## Rb6AuBr2Cl3 (space group C2/m)
r2SCAN results
r2SCAN E$_g$ w/o SOC: 3.83 eV

## CaRe$_3$(OH)$_3$S$_4$·3H$_2$O (space group P$\bar{3}$)
r2SCAN results
r2SCAN E$_g$ w/o SOC: 2.85 eV

## CaPdF$_6$ (space group R$\bar{3}$)
r2SCAN results
r2SCAN E$_g$ w/o SOC: 2.70 eV

## C$_5$H$_{11}$N$_2$O$_5$P (space group P$\bar{1}$)
r2SCAN results
r2SCAN E$_g$ w/o SOC: 3.74 eV

## C14H14N4 (space group P-1)
r2SCAN results
r2SCAN E$_g$ w/o SOC: 3.27 eV

## C$_{14}$H$_{15}$BrN$_2$O$_4$ (space group P2$_1$)
r2SCAN results
r2SCAN E$_g$ w/o SOC: 4.22 eV

## rubidium lithium copper selenide (RbLi2CuSe2) (space group #139)
r2SCAN results
r2SCAN E$_g$ w/o SOC: 2.72 eV

## K4Au2SbP (space group Amm2)
r2SCAN results
r2SCAN E$_g$ w/o SOC: 1.21 eV